Computed values

CoZnO2 [Cm], -3% biaxial strain in (001), no Poisson relaxation; rigid-ion Morse (force field); energy relative to the unstrained cell 20.72 meV/atom; mean in-plane stress, positive in tension -10.04 GPa